Computed values

hexagonal scandium gallium oxide ScGaO₃ (P6₃cm, no. 185) was studied in r2SCAN+rVV10, for one domain at 0 K, where its size of the longitudinal piezoelectric coefficient d along c equals 2.1 pC/N.